With DD-PBE0 on HSE06 geometries, we obtain for a fluorine interstitial complexed with manganese substituting for gallium in GaN (charge +1, spin 1, about Cs symmetry, nucleus: Ga with 4 N at 1.93 to 2.01 Å, 3.24 Å from the atom with the most spin, mean of 2 alike) (remark: may be spin-contaminated) a ⁶⁹Ga quadrupole coupling constant of 18.1 MHz and a net spin within the atom's Voronoi cell of 0.008 electrons.